Calculated properties

Calculations on Sr5Au2Ga (#69) with r2SCAN yield an a-axis length of 11.85 Å, a unit-cell edge length b of 11.85 Å and a c of 15.52 Å.
With LDA, we obtain for lead incorporated on the titanium sublattice in Ti2GaN MAX phase (1-in-16 replacement) an average DOS within approximately ±0.4 eV of the Fermi level of 0.459 states/eV per atom.